Calculated properties

| formula | symmetry | system | theory | remark | result | measured |
|---|---|---|---|---|---|---|
| monoclinic hafnia | P21/c | silver at an interstitial site | DD-RSH-CAM | a lower state may be missing; the carriers may be the host's own; less sure for a partly filled d or f shell; this method missed its lab check | trap level E_t − E_v (+3/+2) 1.50 eV; trap depth E_c − E_t (+3/+2) 5.29 eV; trap level E_t − E_v (+2/+1) 2.14 eV; trap depth E_c − E_t (+2/+1) 4.65 eV; trap level E_t − E_v (+1/-1) 5.60 eV; trap depth E_c − E_t (+1/-1) 1.18 eV | - |
| CuAu-I ordered InGaAs2 | - | copper at the gallium position, an ordered alloy, in its lowest form at each charge | DFT-r2SCAN | one charge would lose its carrier to a band; not checked against measurements | trap level E_t − E_v (-1/-2) 0.38 eV; pressure dependence of the (-1/-2) level above E_V, d(E_T − E_V)/dP 7 meV/GPa; pressure dependence of the (-1/-2) level depth below E_C, d(E_C − E_T)/dP 89 meV/GPa | - |
| ferroelectric lithium tantalate | R3c | sodium at an interstitial site | r2SCAN with HSE06 band edges + a polaron self-interaction correction | a lower state may be missing; the host's gap is unsure; the guest may have taken a host atom's site | trap level E_t − E_v (+1/0) 5.09 eV; trap depth E_c − E_t (+1/0) 0.35 eV | - |
| GaN (gallium(III) nitride) | - | oxygen at an interstitial site, in its lowest form at each charge | DD-r2SCAN | the same atoms are lower as another defect; not checked against measurements | trap level E_t − E_v (+1/0) 1.39 eV; pressure dependence of the (+1/0) level above E_V, d(E_T − E_V)/dP -11 meV/GPa; pressure dependence of the (+1/0) level depth below E_C, d(E_C − E_T)/dP 49 meV/GPa | - |
| freestanding 2H-phase WSe2 monolayer with one Se atom replaced by W under 2% in-plane biaxial tension | - | - | r2SCAN+rVV10 | such values missed their lab check | trap level E_t − E_v (0/-1) 1.25 eV; trap depth E_c − E_t (0/-1) 0.21 eV; position of the 0/-1 defect transition level relative to E_vac -4.19 eV | - |
| GeAsSe | Pnna | boron at the selenium position | G₀W₀@r2SCAN + r2SCAN+rVV10 relaxation energies | not converged with the cell's size; not checked against measurements | trap level E_t − E_v (+1/0) 0.57 eV | - |
| Ge on Sn's site beside a vacancy of S in free-standing monolayer 1T-SnS2 | - | - | dielectric-dependent range-separated hybrid r2SCAN | such values missed their lab check | trap level E_t − E_v (+2/+1) 1.50 eV; trap depth E_c − E_t (+2/+1) 2.08 eV; position of the +2/+1 defect transition level relative to E_vac -6.52 eV; trap level E_t − E_v (+1/0) 1.89 eV; trap depth E_c − E_t (+1/0) 1.69 eV; position of the +1/0 defect transition level relative to E_vac -6.13 eV | - |
| O interstitial in amorphous InGaZnO4 (cooling rate 270 K/ps) | - | at a site where it rests at charge 0 as a peroxide ion, with O bonded to Zn at 2.00 Å, In at 2.07 Å, Ga at 2.30 Å, and O bonded to Ga at 1.95 Å, In at 2.31 Å, In at 2.56 Å | DFT-HSE06 | a learned potential made the glass; not checked against measurements, and a related check on crystals missed; one site in one model; includes a lasting rearrangement of the glass | trap level E_t − E_v (0/-2) 1.58 eV | - |
| B-niobium(V) oxide | - | tin at the niobium position | r2SCAN with HSE06 band edges + a polaron self-interaction correction | a charge may not be stable; the host's gap is unsure; the carriers probably lie mostly on the host's atoms; this method missed its lab check | trap level E_t − E_v (0/-1) 1.00 eV; trap depth E_c − E_t (0/-1) 3.06 eV | - |
| β-silicon nitride | - | gold at the silicon position, in its lowest form at each charge | DFT-HSE06 | the spin is unsure; not checked against measurements | trap level E_t − E_v (-1/-2) 2.41 eV; pressure dependence of the (-1/-2) level above E_V, d(E_T − E_V)/dP 26 meV/GPa; pressure dependence of the (-1/-2) level depth below E_C, d(E_C − E_T)/dP -12 meV/GPa | - |
| Se-site As in free-standing InSe single layer | - | - | rev-vdW-DF2 | such values missed their lab check | trap level E_t − E_v (+1/0) -0.09 eV; trap depth E_c − E_t (+1/0) 1.55 eV; position of the +1/0 defect transition level relative to E_vac -6.25 eV; trap level E_t − E_v (0/-1) 0.75 eV; trap depth E_c − E_t (0/-1) 0.71 eV; position of the 0/-1 defect transition level relative to E_vac -5.41 eV | - |
| YAl3N4 | Cm | ruthenium at the aluminum position, an ordered alloy, on the 2a site with 4 N neighbours at a mean 1.95 Å | DFT-HSE06 | less sure for a partly filled d or f shell; the host's gap may be too narrow | trap level E_t − E_v (+3/+2) 0.37 eV; trap depth E_c − E_t (+3/+2) 3.37 eV; trap level E_t − E_v (+2/+1) 0.86 eV; trap depth E_c − E_t (+2/+1) 2.88 eV; trap level E_t − E_v (+1/0) 1.92 eV; trap depth E_c − E_t (+1/0) 1.82 eV | - |
| α-quartz germania | - | boron at the oxygen position | r2SCAN with HSE06 band edges | an unsure finite-size correction; the host's gap may be too narrow; the carriers probably lie mostly on the host's atoms | trap level E_t − E_v (+3/+1) 2.56 eV; trap depth E_c − E_t (+3/+1) 2.93 eV | - |
| zinc-blende cadmium sulphide | F-43m | gallium at the cadmium position | HSE06 + a hydrogenic model with r2SCAN's band mass | this method missed its lab check | trap level E_t − E_v (+1/0) 2.08 eV; trap depth E_c − E_t (+1/0) 0.03 eV | CdS (P63mc): defect level below the conduction band 33.1 meV, or 0.0331 eV (for Ga, donor), defect level below the conduction band 0.03 eV (for Ga, donor, on Cd site) |
| zinc-blende SiGe | - | cobalt at an interstitial site, an ordered alloy, net spin 2 μB at charge +1 and 3 μB at charge 0 | DD-r2SCAN | - | trap level E_t − E_v (+1/0) 0.93 eV; trap depth E_c − E_t (+1/0) 0.17 eV | - |
| freestanding 2H-phase MoS2 monolayer with one Mo atom replaced by Re under 2% in-plane biaxial compression | - | - | r2SCAN+rVV10 + spin-orbit coupling | such values missed their lab check | trap level E_t − E_v (+1/0) 1.32 eV; trap depth E_c − E_t (+1/0) 0.61 eV; position of the +1/0 defect transition level relative to E_vac -4.71 eV; trap level E_t − E_v (0/-1) 2.09 eV; trap depth E_c − E_t (0/-1) -0.17 eV; position of the 0/-1 defect transition level relative to E_vac -3.94 eV | - |